Simulation summary

We ran DFT-r2SCAN on dissolved Zr in Nb2N (P-31m) (rich limits set by the pure elements or spontaneous vacancies, ignoring other compounds) (remark: this method missed its lab check) and found that its Q (V_Nb mechanism, equilibrium, Nb-rich, from the most stable site) is 6.03 eV and its equilibrium Ea for Nb-vacancy-assisted diffusion from the ground-state site, N-rich is 4.46 eV.